Compound & Space group & Case & expt. & Method & Result \\
\hline
UAs & P63/mmc & - & UAs (NaCl type, Fm-3m): ordered moment 1.92 μB (for U, type I phase, just above the 63 K moment-jump transition, neutron diffraction) & WC & electronic density of states near the Fermi level (within about 0.2 eV) 3.111 states/eV per atom; mean magnitude of the group velocity on the Fermi surface 0.726 10⁵ m/s; near-E$_F$ spin polarization 88.66 %; maximum local spin moment 2.194 Bohr magnetons \\
ordered Ga$_{0.875}$Al$_{0.125}$Te$_{0.125}$Se$_{0.875}$ & No. 156 & -0.5% strain applied along the [1$\bar{1}$00] axis & - & rev-vdW-DF2 & E(ε) − E(0) 0.186 meV per atom; applied uniaxial stress (σ > 0 for tension) -0.403 GPa \\
BaCd$_2$Al & No. 63 & - & - & GGA-PBEsol & heat of formation -0.23 eV/atom \\
ordered Hf$_2$In$_{0.5}$Ga$_{0.5}$ & No. 65 & +2.4% strain applied along the [010] axis & - & r²SCAN & unit-cell edge length a 4.769 Å; cell length b 10.97 Å; c 4.779 Å; density ρ 11.93 g cm⁻³; average nearest-neighbor distance 2.979 Å; shortest In nearest-neighbour distance 2.980 Å \\
Sn$_2$GePb & No. 187 & - & - & PET-OMAD-S (machine-learned potential) & cell volume per atom 33.1 Å^3/atom \\
SnPt$_2$S$_2$Se$_4$ & No. 156 & - & - & r²SCAN+rVV10 & unit-cell edge length a 3.704 Å; c 16.67 Å; density ρ 7.451 g cm⁻³; average nearest-neighbor distance 2.529 Å \\
AgCuS & Cmcm & -3% biaxial strain in the (001) plane, other dimensions held & - & GGA-PBEsol & lowest ω$_{opt}$(Γ) (< 0 if imaginary) 29.60 cm^-1 \\
Sr$_2$CaTi$_3$O$_9$ & No. 6 & - & - & r²SCAN & calculated energy band gap 2.60 eV \\